Simulation summary

Compound & Symmetry & Case & Theory & Near-Fermi-level density of states (DOS, window half-width ≈ 0.4 eV) [states/eV per atom] \\
\hline
SrPt3Ga4 & P4/mmm & Ni substituting for Pt (5-fold site), 16.7% Ni & r2SCAN+SOC & 0.445 \\
PdGaO₂ & #194 & Si at the Ga position, Si doping level: 12.5% & DFT-r2SCAN & 0.206 \\